Calculated properties

1. Hf₅Nb₃Te₄ in P4mm: r²SCAN+D4 net magnetic moment μ 0.00 Bohr magnetons per atom